Simulation summary

iridium (Ir) [Fm-3m, cubic], P solute atom at an Ir lattice site, coherent TB on (111), / r2SCAN (remark: this method missed its lab check; a lower structure may be missing) / Δγ per 1% of sites (dilute random solution estimate) -8.8 mJ/m²
product complex for WF6 + Si(OSiH3)3 → WF5 + SiF(OSiH3)3 in the gas phase, doublet; second reactant: a molecular model of an E′ centre, which is a threefold Si with an unpaired electron; surface modeled: silica / ωB97X-D3(BJ) (ωB97X-V for some structures) / ΔS(298 K, 1 bar) relative to separated reactants -187.4 J/(mol K)
a-Al2O3 slab with 7.2 surface OH per nm², reaction TiCl4 → TiCl3* + Cl*, A = 1.11 nm², P = 10 Pa / transition-state theory on ωB97M-V//r²SCAN+rVV10 (remark: r2SCAN+rVV10 missed its lab check on sticking probabilities; an unconfirmed saddle; one patch of a glass that a learned potential made; other bonds change too; the product can fall back, so it assumes a further step that takes 1 s; the saddle may be that of another motion; the slab has a lower form; with estimated vibrations) / log10 of the net rate per site in s⁻¹ at 150 °C, ignoring competing reactions -3.5 / log10 of the net rate per site in s⁻¹ at 250 °C, ignoring competing reactions -2.9 / log10 of the net rate per site in s⁻¹ at 350 °C, ignoring competing reactions -3.3 / log10 of the net rate per site in s⁻¹ at 450 °C, ignoring competing reactions -4.7
the aqueous cleavage of the Si-O bond of SiF2-O in the ring SiF2O(SiH2O)4 (a cluster model of SiO2) by H3PO4, 3 further explicit waters, etchant at 1 mol/L, associative path / ωB97M-V/SMD//B3LYP-D4 (remark: this method missed its lab check) / electronic part (gas phase) of the Gibbs activation barrier at 25 °C -107.4 kJ mol⁻¹ / continuum solvation contribution to the Gibbs energy of activation at 25 °C 83.3 kJ mol⁻¹ / zero-point energy contribution to the Gibbs free energy of activation at 25 °C 8.6 kJ mol⁻¹ / thermal enthalpy contribution to the Gibbs free energy of activation at 25 °C -3.6 kJ mol⁻¹ / entropic contribution (−TΔS‡) to the Gibbs free energy of activation at 25 °C 68.6 kJ mol⁻¹
BN [P63mc], I2 stacking fault on (0001) / PBEsol on r²SCAN geometries / change in electron potential energy across the fault in the direction of the cation face -0.083 eV
gas-phase EI fragmentation pathway Rh(SiH3)(CO)2 + e⁻ → [Rh(SiH3)(CO)]⁺ + CO + 2e⁻ / r²SCAN-D4//ωB97X-D3(BJ) (remark: not checked against measurements) / thermodynamic energy threshold E_thr at 0 K 9.63 eV
CH3F adsorbed on Si-terminated PtSi(011) (axes b < a < c) / optB88-vdW//rev-vdW-DF2 (remark: the same calculation in rev-vdW-DF2 missed its lab check) / binding energy to the surface (negative if bound) -0.26 eV / formation energy E_f with respect to gaseous CH4, HF and H2 0.81 eV
Cu2O(100) with 5.6 bridging OH per nm² (a model of copper's native oxide) versus methylated amorphous SiO2 (a model of SiOCH), with 2.8 Si-CH3 and 1.4 OH per nm², initial uptake of bis(ethylcyclopentadienyl)ruthenium after the inhibitor acetic acid (100 Pa; a layer with a one-molecule gap in each cell wherever it stays, which leaves SiOCH with none), precursor at 10 Pa / transition-state theory on optB88-vdW//r²SCAN+rVV10 (no better than guessing on published processes) (remark: r2SCAN+rVV10 missed its lab check on sticking probabilities; first steps on ideal surfaces, not a film's selectivity; one patch of a glass that a learned potential made; the limits are for a further step that takes 1 s or no time; the slab may have a lower form; this approach missed its lab check on selectivity; uptake on SiOCH may be too high; uptake on oxidised Cu may be too low) / lower bound of log10 of the oxidized-Cu-to-SiOCH uptake-rate ratio at 150 °C -4.3 / upper limit of log10 of the uptake rate on oxidized Cu over that on SiOCH at 150 °C -0.6
low-density amorphous structure of InGaZnO4 at 4.75 grams per cubic centimetre, O atom (bonded to 1 In, 1 Ga and 1 Zn; 3.21 Å from the defect) at an O vacancy holding two H (charge 0; as two H on metals; the missing O was bonded to 2 In and 1 Zn; nearest metals In at 2.1 Å, In at 2.5 Å, Zn at 2.5 Å, Zn at 2.6 Å and Zn at 3.7 Å) / r2SCAN (remark: not checked against measurements; a learned potential made the glass; with the core hole its sign may differ) / initial-state O 1s core-level binding energy shift relative to the O average in the defect-free film 0.15 eV / O 1s binding energy shift in the initial-state approximation, relative to the same atom without the defect 0.00 eV
Hf(MeCp)2Me(OMe) adsorbed on amorphous Si3N4 with 4.3 NH2 and 4.3 NH per nm², coverage 0.43 × 10¹⁴ cm⁻², molecular state / r²SCAN+rVV10 (remark: not checked against measurements; one small patch, and a learned potential made the glass; the surface is metastable, as it has a lower form) / ΔE_ads (negative means binding) -1.00 eV
aqueous half-reaction [Sn(H2PO4)(OH)3(H2O)2] + 2 H⁺ + 2 e⁻ ⇌ [Sn(HPO4)(H2O)3] + 2 H2O, ligand, in any protonation state: phosphate / DLPNO-CCSD(T)/CBS//B3LYP-D4 plus ωB97M-V/SMD solvation with no outer waters (remark: the same calculation in ωB97M-V/SMD missed its lab check; the method's mean absolute error on like measurements is 0.29 V) / standard electrode potential vs SHE 0.28 V
two-layer vdW heterostructure stacked AbA BcB with WSe2 beneath MoSSe (S-Mo-Se from the bottom), stacking listed bottom to top, anions in uppercase, layers strained to a common in-plane lattice constant / HSE06-D3(BJ) on r²SCAN+rVV10 geometries (remark: not checked against measurements) / potential step (top vacuum minus bottom vacuum) 631.7 mV
fully oxygen-covered TiN(111), with the O adatoms extending the N sublattice and a third of them carrying H, C atom (in C8H27MoN4; bonded to 3 H and N; one of 8 alike) of reacted Mo(NMe2)4 (turned into C8H27MoN4 (with H3 from the slab, on O)), surface concentration Γ = 1.08 nm⁻² / r²SCAN on r²SCAN+rVV10 geometries (remark: an idealized termination; other products may be lower; the hole is probably overscreened in this small cell) / Bader charge of C with the core hole (hole charge included) -0.81 e / screening electrons gained by the adsorbate with the core hole (Bader count, which overstates charge transfer) 0.66
Pt(MeCp)(CH3)3 adsorbed on Pt(111) / rev-vdW-DF2 / minimum adsorbate–surface C–Pt distance 2.13 Å / largest Pt-C bond length inside the adsorbate 2.40 Å / longest carbon-carbon bond length in the adsorbate 1.51 Å
La substituting for Hf paired with an O vacancy at the 180° domain wall on (010) in polar orthorhombic (Pca2₁) HfO2, Pbca-type DW (tetragonal-mode reversal, no polar-layer shift), charge state +1, complex at (0, 0, 0) and (0.25, -0.25, 0.25) of the nonpolar parent, 3-coordinate O site, 53 Å² of DW per complex / HSE06 on r²SCAN+rVV10 geometries (remark: not checked against measurements; the defect's form is only metastable; a lower form on the path isn't counted; uncorrected for its images' field, which can attract the wall) / Eb to the domain wall (positive if attractive) -0.040 eV
the gas-phase dissociation AlCl2(OCH2CF3)⁻ → AlCl2 + OCH2CF3⁻ / ωB97M-V//ωB97X-D3(BJ) (remark: not checked against measurements) / 0 K dissociation energy 3.68 eV
monoclinic hafnia [P21/c, monoclinic], Sn_Hf-N_i complex, charge +2, C1 symmetry, atom: the defect's N, with 2 O and 4 Hf as neighbours / r2SCAN / largest eigenvalue of the on-site force-constant matrix (all other atoms held fixed) 43.4 eV/Å² / on-site force constant along the intermediate principal axis (all other atoms fixed) 29.9 eV/Å² / lowest eigenvalue of the single-atom Hessian (all other atoms frozen) 4.49 eV/Å²
gas-phase reaction Ru(C2H5)Cp(CO) + Si(NH2)4 → RuH(NHSi(NH2)3)(C2H5)Cp(CO), second reactant: a molecular model of an amino group; surface modeled: silicon nitride / ωB97M-V//ωB97X-D3(BJ) (remark: not checked against measurements) / activation enthalpy ΔH‡ at 298 K for the singlet pathway from isolated reactants 87.6 kJ mol⁻¹
bare Si(100), with buckled dimers (p(2×2)), O atom (in Cl2MoO; bonded to Mo, and to Si of the surface) of reacted MoOCl4 (split into Cl2MoO (on Si) and 2 × Cl (on Si)), coverage 0.85 per nm² / PBEsol ΔSCF on r²SCAN+rVV10 geometries (remark: not checked against measurements; other products may be lower; less sure, as electrons probably drifted into a level that the hole pulls down) / O 1s binding energy minus that of O bonded to Mo in gaseous MoOCl4 -2.66 eV
*CH3NCH → *CH3NC + *H over Mo(321) / harmonic transition-state theory on RPBE//rev-vdW-DF2 / log10(kf/s⁻¹) at 200 °C 8.5 / log10(kf/s⁻¹) at 300 °C 9.3 / log10(kf/s⁻¹) at 400 °C 10.0 / log10 of the backward rate constant in site⁻¹ s⁻¹ at 300 °C and unit coverages 4.3
OZr3 [R32, rhombohedral], r2SCAN-relaxed structure / r²SCAN + Boltzmann transport with a constant mean free path (remark: this method missed its lab check; the bands' parts of the mean Hall coefficient nearly cancel, so unequal scattering could change even its sign; so anisotropic that a polycrystal's value can lie far from the mean) / effective carrier density derived from the magnitude of the averaged Hall coefficient at 295 K 2.33 ×10²² cm⁻³ / carrier Hall mobility normalised to a mean free path of 1 nm at 295 K 0.636 cm2/V·s
the gas-phase dissociative electron attachment e⁻ + ZnCl2(NH3) → ZnCl(NH3) + Cl⁻ / B2GP-PLYP-D3(BJ)//ωB97X-D3(BJ) (remark: not checked against measurements) / thermodynamic energy threshold E_thr at 0 K 1.09 eV
an isolated pair of neutral Se and Re atoms, lowest electronic state found, head-on collision, by centre-of-mass energy / scalar-relativistic LDA (remark: not checked against measurements; lacks spin-orbit coupling, which matters here) / distance of closest approach at 1 eV 1.725 Å / distance of closest approach at 3 eV 1.675 Å / distance of closest approach at 10 eV 1.557 Å / distance of closest approach at 30 eV 1.385 Å / distance of closest approach at 100 eV 1.142 Å / distance of closest approach at 300 eV 0.909 Å
*CH3CCH → *CH3CC + *H over Ru(10-15) / harmonic transition-state theory on RPBE//rev-vdW-DF2 / log10(kf/s⁻¹) at 200 °C 12.3 / log10(kf/s⁻¹) at 300 °C 12.5 / log10(kf/s⁻¹) at 400 °C 12.6 / log10 of the backward rate constant in site⁻¹ s⁻¹ at 300 °C and unit coverages 6.8 / log10 γ at 300 °C, γ = reaction probability per gas-surface collision 0.0
single K atom on Se-deficient freestanding monolayer 1T-HfSe2, one Se atom removed from the top surface / r²SCAN+rVV10 (remark: this method missed its lab check; a site away from the opening is lower) / binding strength at the deepest site, measured from the isolated atom (positive if bound) 2.44 eV / adsorption energy at the most stable site relative to bulk K, negative if more stable than the bulk -1.52 eV / ΔE at the most stable site, relative to an adatom on the defect-free sheet 0.22 eV
clean Cu(111), reaction RuO4 → RuO3* + O* at a full inhibitor layer of acetic acid (bound by AcOH → C2H3O2* + ½ H2; 6.7 per nm²), less one molecule per cell,, A = 1.48 nm², P = 10 Pa / transition-state theory on r²SCAN+rVV10 (remark: not checked against measurements; the inhibitors move aside, over an unknown barrier; the product can fall back, so it assumes a further step that takes 1 s; with estimated vibrations) / log10 of the net rate per site in s⁻¹ at 150 °C, ignoring competing reactions -7.1 / log10 of the net rate per site in s⁻¹ at 250 °C, ignoring competing reactions -5.6 / log10 of the net rate per site in s⁻¹ at 350 °C, ignoring competing reactions -4.6
SiH2(NMe2)2 adsorbed on bare CoSi2(111), ending in a Si-Co-Si trilayer, coverage 0.91 per nm², intact / vdW-DF2 (remark: partly dissociated, with a bond stretched by over 18%) / shortest Si-Co bond length between adsorbate and surface 2.40 Å
gaseous MoCp2(NH2)2⁻, anion of: diamidobis(cyclopentadienyl)molybdenum / ωB97M-V//ωB97X-D3(BJ) (remark: a ground state's spin is unsure) / spin degeneracy of the electronic ground state 2
NO* on mixed Ru/Si-terminated RuSi(110) (CsCl structure) / detailed balance with unit sticking on RPBE//rev-vdW-DF2 (remark: the same calculation in rev-vdW-DF2 missed its lab check on binding energies) / lg(k_des/s⁻¹) at T = 200 °C 0.1 / lg(k_des/s⁻¹) at T = 300 °C 2.9 / lg(k_des/s⁻¹) at T = 400 °C 4.8
monoclinic zirconium dioxide, C_i, charge +2, C1 symmetry, local vibrational mode: the 3rd highest of 3 / r2SCAN (remark: its lab check passed, but had no case like this; may lie within the host's longitudinal optical band) / harmonic frequency 839 cm-1 / vibrational frequency in the harmonic approximation with the defect's C labelled as ¹³C rather than ¹²C 836 cm-1
gaseous Ru(cod)⁺, doublet, cation of: (1,5-cyclooctadiene)ruthenium / ωB97X-D3(BJ) / zero-point vibrational energy 5.026 eV
ZnO with 16.7% cation-site Mg doping in the layered-hexagonal (h-BN-type) phase, layers held planar, zero stress, one Zn40Mg8O48 special quasirandom structure (SQS) / LDA (remark: the same calculation in HSE06 missed its lab check) / calculated band gap (counting any defect levels) 1.25 eV